Simulation summary

At the SCAN+rVV10 level, K2ScO6Cl (space group Fm-3m, No. 225) shows a V/N of 11 Å³/atom.
According to PBEsol, pyrite-type cadmium peroxide has a lowest zone-center optical phonon frequency (negative if imaginary) of 78.95 cm⁻¹.